Computed values

Ga₄AuAgCu₂O₈ (C2/m); PBE0+SOC; energy of mixing from AgAu3Ga4O8 and Cu3AgGa4O8 in the R-3m structure: 0.867 meV/atom